Computed values

| formula | space group | method | shear modulus (Hill average) [GPa] | Young's modulus (Hill average) [GPa] | elastic constant C11 [GPa] | elastic constant C12 [GPa] | elastic constant C13 [GPa] | elastic constant C33 [GPa] |
|---|---|---|---|---|---|---|---|---|
| Al2C6HfNb7 | P3m1, #156 | PET-OMat-S (machine-learned potential) | 132.0 | 324.3 | 373.4 | 107.3 | 125.0 | 331.4 |